At the optB88-vdW//rev-vdW-DF2 level, *NH<sub>3</sub> + *I → *NH<sub>2</sub> + *HI on Ru(0001) (remark: not checked against measurements) shows a reaction energy E<sub>rxn</sub>, non-interacting separate adsorbates of 2.20 eV. At the r²SCAN+rVV10//rev-vdW-DF2 level, the reaction MoH2Cp2* → MoH2(Cp)* + (Cp)* on Mo(321) (remark: this method puts whole depositions too far uphill) shows a reaction energy E<sub>rxn</sub>, non-interacting separate adsorbates of -1.85 eV.